Simulation summary

Sr2SSe (#160) was studied in LC-ωPBE, where its theoretical lowest direct band-gap energy E_dir equals 8.481 eV.
Cu2ZnGeTe4 (I-4) (+0.5% biaxial strain in the (110) plane) was studied in BEEF-vdW, where its volume equals 29.1 Å3/atom.
Hg2Cd2SSe3 (#156) was studied in r²SCAN (remark: doubtful: the gap is so narrow that the bands may be crossed or inverted), where its theoretical band gap equals 0.13 eV.
Within PET-OMAD-S (machine-learned potential), HfMgO3 (#155) is found to have a stiffness matrix element C44 of 91.01 GPa, a Poisson's ratio (Voigt–Reuss–Hill average) of 0.258, a longitudinal sound speed in the polycrystalline material of 6.444 km/s, a transverse sound velocity vt of the polycrystalline aggregate of 3.682 km/s and a Debye characteristic temperature from elastic data of 530.6 K.
Within r²SCAN, MgSc2O4 (#160) is found to have a volume of 12.2 Å3/atom.
Cu4CaP2 (#166) (biaxial ε∥ = -0.5%, (0001) plane) was studied in GGA-PBEsol, where its DOS within ~0.2 eV of EF equals 0.217 states/eV per atom, its strain-induced change in total energy equals 0.619 meV/atom and its average in-plane normal stress (+ tensile, − compressive) equals -1.368 GPa.
Mg5CaSb4 (#164) was studied in GGA-PBEsol (remark: doubtful), where its static dielectric constant equals 22.1.
Within GGA-PBEsol, L12 AlCo3 is found to have a volume of 11.0 Å3/atom.